Calculated properties

Formula  Space group  Case  Functional  Remark  Tensile surface stress averaged over directions [N/m]
FeNdSi(001)  #129  Nd termination above Si  DFT-r2SCAN  -  1.0
Zr5C3As2(01-12)  #166  As termination above Zr, Zr, C and ZrC  DFT-r2SCAN  -  1.1
Pd3Ge  Cmcm  (130) surface, ending in Ge over Pd  DFT-r2SCAN  -  2.2
hexagonal MnPtGa  P63/mmc  (10-11) surface, ending in half a plane of Mn over Ga  DFT-r2SCAN  -  1.9
AlYSi(010)  #63  Y termination above Si  DFT-r2SCAN  -  1.0
Sr2PdIrO6  C2/m  (100) surface, ending in Sr over O  DFT-r2SCAN  The ionisation energy lies outside the usual range, so it may be wrong  -1.0
TiZrN2(10-14)  #166  TiZrN2 termination above TiZrN2  DFT-r2SCAN  -  4.1
Ru2Ca3O7(100)  #13  O termination above Ca  DFT-r2SCAN  -  -0.2
Y2B5(010)  #14  2 Y termination above B  DFT-r2SCAN  -  1.2
WMnCa2O6(001)  #14  a half layer of Ca termination above O, O, O, MnW, O, O, O, 2 Ca and O  r2SCAN+U  -  0.7
Sc3Te  Cmcm  (021) surface, ending in Sc over ScTe  DFT-r2SCAN  -  0.8
α-HgI2  P42/nmc  (114) surface, ending in half a plane of I over half a plane of Hg, half a plane of I and I  r2SCAN+rVV10  -  0.0
rock-salt YS  Fm-3m  (100) surface, ending in YS over YS  DFT-r2SCAN  -  1.7
Pt2Si3(10-10)  #194  a half layer of Si termination above PtSi  DFT-r2SCAN  -  -0.8
FeMn2Sr8N8(110)  #12  Sr termination above N  DFT-r2SCAN  -  0.1
Ca5InAl2  I4/mcm  (101) surface, ending in half a plane of Ca over Ca and Al  DFT-r2SCAN  -  0.4
CuEu(001)  #62  Eu termination above Cu  DFT-r2SCAN  -  0.2
Bi2Tl(0001)  #191  a half layer of Tl termination above 2 Bi  r2SCAN+rVV10  -  -0.1
chalcopyrite-ordered GaInAs2(110)  -  As termination above InGa  r2SCAN+rVV10  -  0.6
Sn2RhLa(150)  #63  2 Rh termination above Sn  DFT-r2SCAN  -  0.9
Ba3Sc2O6  I4/mmm  (101) surface, ending in ScO over O  DFT-r2SCAN  -  1.7
ZnCd3O4(110)  #31  ZnO termination above CdO  DFT-r2SCAN  -  -0.6
Fe2Mo Laves phase(10-10)  -  Mo2Fe termination above 2 Fe  DFT-r2SCAN  -  1.6
Mg4RhPd  P4/mmm  (100) surface, ending in half a plane of Mg2Rh over Mg2Pd  DFT-r2SCAN  -  1.0